Computed values

According to PBEsol, NbVO₅ [Cm, #8] has an electron effective mass of 1.22 electron masses.
At the PBEsol level, Fe₆CoPdNi₂ [P4mm, #99] (-1.5% uniaxial strain along [100]) shows a magnetic moment of 1.9 μB per atom.